First-principles data

Task: estimate the DFT (r2SCAN) result for orthorhombic GaAl2B2P3N2 in Imm2.
Answer: density 3.349 g/cc, average nearest-neighbour interatomic distance 1.899 Å, lattice parameter along the a axis 3.270 Å, lattice parameter b 16.93 Å, unit-cell edge length c 4.769 Å and nearest-neighbor distance averaged over N atoms 1.859 Å

Task: estimate the r2SCAN+D4 result for monoclinic K2Al2O3F2 in C2/m.
Answer: calculated largest energy gap near the Fermi level 4.723 eV and calculated E_LUMO − E_HOMO 4.723 eV

Task: estimate the hybrid DFT (HSE06) result for monoclinic Sc2Ag6As4O15N in Cm.
Answer: calculated largest energy gap near the Fermi level 1.958 eV, calculated E_LUMO − E_HOMO 1.958 eV and maximum spin magnetic moment on a single atom 0.654 Bohr magnetons

Task: estimate the PBEsol+DMFT result for orthorhombic CrIr in Cmmm.
Answer: max. long-lived d moment (PM state) 0.420 Bohr magnetons, max. instantaneous d moment 2.025 Bohr magnetons and mass enhancement m*/m 1.364